Within SevenNet-0 (machine-learned potential), IrPd in I41/amd (on the lattice of IrNi) is found to have an elastic stiffness coefficient c44 of 247.1 GPa, a Poisson's ratio (Hill) of 0.406, a longitudinal acoustic velocity (polycrystalline average) of 6.382 km/s, a vt (polycrystal) of 2.536 km/s and an elastic Debye temperature θD of 366.7 K. W₅Al₂C₃ in R3̄m, no. 166 was studied in SevenNet-l3i5 (machine-learned potential), where its elastic stiffness coefficient c44 equals 61.09 GPa, its Poisson's ratio (Hill) equals 0.394, its longitudinal acoustic velocity (polycrystalline average) equals 4.929 km/s, its vt (polycrystal) equals 2.066 km/s and its elastic Debye temperature θD equals 297.6 K.